Computed values

| Crystal | Space group | Method | Spectral bandwidth of optical hyperbolicity [eV] | Metric chroma (C*) | Lightness index L* | a* (+ red, − green) | b* value | Minimum plasma energy over polarizations [eV] |
|---|---|---|---|---|---|---|---|---|
| Au2Pt2Mg7 | I4/mmm | r2SCAN meta-GGA | 0.00 | 3 | 88 | 1 | 2 | 4.73 |